Computed values

At the DFT (PBE) level, In$_2$GaAl$_3$N$_6$ [Cm] (under biaxial strain of -3.6% in the (001) plane) (remark: doubtful) shows a hole mass (harmonic mean over directions) of 1.058 m_e.